Crystal; Space group; Case; Theory; Remark; Result
RbLaSn2S6; P4/mmm, No. 123; -; SevenNet-l3i5 (machine-learned potential); -; minimum optical phonon frequency ω_min at the Γ point (imaginary modes negative) -37.56 cm⁻¹
MgHgCd3S5; R3m, No. 160; -; DFT-LDA; -; harmonic mean of the directional hole effective masses 0.225 m_0
Fe4Co3Pt; P4/mmm, No. 123; -; GGA-PBE; doubtful: it includes the strain energy of another functional's geometry; heat of formation -0.1 eV per atom
Mo2S3Se; P21/m; -1.2% biaxial strain in the (001) plane; DFT-LDA; -; mean atomic volume 17 Å^3/atom
Hf3Cr2InGa5; Pmmn; -; GGA-PBE; -; mean atomic volume 17 Å^3/atom
TiWO5; Pm, No. 6; -; PET-OMat-S (machine-learned potential); -; mean atomic volume 13 Å^3/atom
MoSi2; P6_222, No. 180; same cell size and shape as CrSi2; WC; -; calculated band gap 0.0 eV
BaSrHfSnO6; P4_2/mmc, No. 131; (001) biaxial strain, ε = -3%; GGA-PBEsol; -; electron effective mass m* 0.37 m_0